transition-state theory on optB88-vdW//r2SCAN+rVV10 gives the reaction O-H* + Ru(EtCp)2 → O-Ru(EtCp)* + EtCpH (Ru(EtCp)2 = bis(ethylcyclopentadienyl)ruthenium) at a full inhibitor layer of (diethylamino)trimethylsilane (bound by SiMe3(NEt2) + H* → SiC3H9* + C4H11N; 2.8 per nm²), less one molecule per cell, on OH-terminated amorphous SiO2 (4.1 OH nm⁻²) (1.45 nm² supercell, gas pressure 10 Pa) (remark: not checked against measurements; one patch of a glass that a learned potential made; the slab has a lower form; with estimated vibrations) a log10 of the net rate per site in s⁻¹ at 150 °C, ignoring competing reactions of -18.4, a log10 of the net rate per site in s⁻¹ at 250 °C, ignoring competing reactions of -15.5 and a log10 of the net rate per site in s⁻¹ at 350 °C, ignoring competing reactions of -13.5.